Computed values

Calculations on Al$_{2}$O$_{3}$/In$_{0.5}$Ga$_{0.5}$As(110) with Ga_As near the interface (9.1 Å into the In$_{0.5}$Ga$_{0.5}$As from interface 2, the lower (110) face of In$_{0.5}$Ga$_{0.5}$As against Al$_{2}$O$_{3}$, site bonded to 2 Ga + 2 In) with r2SCAN (remark: one site in one model; the same calculation in HSE06 missed its lab check) yield a trap energy E$_{T}$ − E$_{V}$ for the 0/-1 transition, with respect to the In$_{0.5}$Ga$_{0.5}$As valence band of 0.18 eV.

Calculations on In substituting for P near the pseudomorphic In$_{0.5}$Ga$_{0.5}$As/InP(001) interface (8.1 Å deep in InP, measured from interface 1, 4-fold coordinated by In) with HSE06 (remark: one site in one model; one charge is only metastable; not converged with the cell's size; this method missed its lab check) yield a trap energy E$_{T}$ − E$_{V}$ for the +2/+1 transition, with respect to the In$_{0.5}$Ga$_{0.5}$As valence band of -0.22 eV, a trap depth below the In$_{0.5}$Ga$_{0.5}$As conduction band edge, +2/+1 transition of 0.73 eV, a trap energy E$_{T}$ − E$_{V}$ for the +2/+1 transition, with respect to the InP valence band of 0.24 eV and a trap depth below the InP conduction band edge, +2/+1 transition of 1.08 eV.